Task: estimate the r2SCAN meta-GGA result for Ta$_{3}$CAs (Cmcm).
Answer: formation enthalpy -0.56 eV atom⁻¹

Q: What does r²SCAN+rVV10 give for Na3Ti6NbO16 (P21/m)?
A: The mean atomic volume is 13.3 Å³/atom.

Q: What does r²SCAN+U give for AgFePdF$_{6}$ (Pmma)?
A: The formation enthalpy is -1.86 eV atom⁻¹.

Q: What does r2SCAN meta-GGA give for Li$_{2}$CuPb (F$\bar{4}$3m)?
A: The mean atomic volume is 16.3 Å³/atom.

Q: What does r2SCAN meta-GGA give for U$_{5}$Si$_{3}$C (P6$_{3}$/mcm) (nonmagnetic calculation)?
A: The mean atomic volume is 18.4 Å³/atom.

Q: What does DFT (PBE) give for Na$_{2}$Nb$_{3}$B$_{12}$ (C2/m)?
A: The mean atomic volume is 9.8 Å³/atom.

Q: What does r²SCAN0 give for RbTlSr$_{2}$F$_{6}$ (Fm$\bar{3}$m)?
A: The mean atomic volume is 20.8 Å³/atom.

Q: What does r²SCAN+rVV10 give for MnGeI (P-3m1)?
A: The magnetization M is 0.00 Bohr magnetons per atom.

Task: estimate the r2SCAN meta-GGA result for VReAs$_{2}$ (P2$_{1}$/m).
Answer: magnetization M 0.00 Bohr magnetons per atom

Q: What does DFT (PBE) give for ScPtSi (Pnma)?
A: The ρ is 8.84 g/cm3, the cohesive energy per atom is 5.93 eV atom⁻¹ and the DOS at the Fermi level is 0.39 per eV per atom.

Task: estimate the r2SCAN meta-GGA result for CaBeSiO$_{4}$ (I$\bar{4}$).
Answer: calculated band gap 6.14 eV

Q: What does DFT (PBE) give for AlCr$_{2}$O$_{5}$ (C2/c)?
A: The calculated band gap is 0.13 eV.

Task: estimate the r²SCAN+rVV10 result for Na$_{2}$NiSe$_{2}$ (C2/m).
Answer: max. atomic moment 1.21 Bohr magnetons, net magnetization 0.00 T and min(E$_{non}$-FM) − E$_{FM}$ -54 meV per magnetic atom

Q: What does r2SCAN meta-GGA give for Ba2SrZr2O7 (C2/m)?
A: The mean atomic volume is 15.7 Å³/atom.

Q: What does r²SCAN+rVV10 give for TlCu$_{2}$NbS$_{4}$ (Pbcm)?
A: The magnetization M is 0.00 Bohr magnetons per atom.

Task: estimate the r2SCAN meta-GGA result for Rb$_{4}$(O$_{2}$)$_{3}$ (R3c).
Answer: max. atomic moment 0.24 Bohr magnetons, net magnetization 0.12 T and absolute spin polarisation at the Fermi level 100 %

Task: estimate the r²SCAN+U result for MgNi$_{2}$O$_{4}$ (Imma).
Answer: calculated direct gap E$_{g}$^dir 1.66 eV

Task: estimate the r²SCAN+rVV10 result for AuClF (Ibam).
Answer: ρ 7.00 g/cm3, energy relative to competing phases 60 meV/atom and cohesive energy per atom 2.68 eV atom⁻¹

Q: What does r2SCAN meta-GGA give for SrIn$_{2}$Po$_{4}$ (Cccm)?
A: The calculated band gap is 0.72 eV.

Task: estimate the HSE06 hybrid DFT result for LaBiO$_{2}$Te (I4mm).
Answer: calculated direct gap E$_{g}$^dir 1.87 eV

Task: estimate the r2SCAN meta-GGA result for NiFe2SnS6 (P-3m1).
Answer: formation enthalpy -0.49 eV atom⁻¹

Q: What does DFT (PBE) give for CsSmGeS$_{4}$ (P2$_{1}$)?
A: The ρ is 3.89 g/cm3 and the energy relative to competing phases is -27 meV/atom.
Experimentally, CsSmGeS4 (orthorhombic, P212121) has a density of 4.12 g/cm³ (calculated from X-ray cell).

Q: What does r²SCAN+rVV10 give for VF$_{2}$ (P312)?
A: The magnetization M is 0.33 Bohr magnetons per atom.

Q: What does DFT (PBE) give for NiMn$_{2}$O$_{5}$ (P$\bar{1}$)?
A: The ρ is 5.21 g/cm3, the energy relative to competing phases is 19 meV/atom and the cohesive energy per atom is 4.97 eV atom⁻¹.